Simulation summary

When a neutral Si atom on Ge's site in H-covered Ge(110) (1.36 nm² cell) is calculated with ωB97M-V//r2SCAN+rVV10 (remark: r2SCAN+rVV10 missed its lab check), the segregation energy from the sixth atomic layer to the top atomic layer (negative if favourable) is -0.15 eV, the segregation energy from the sixth atomic layer to the second atomic layer (negative if favourable) is -0.01 eV, the segregation energy from the sixth atomic layer to the third atomic layer (negative if favourable) is 0.00 eV and the segregation energy from the sixth atomic layer to the fourth atomic layer (negative if favourable) is 0.00 eV.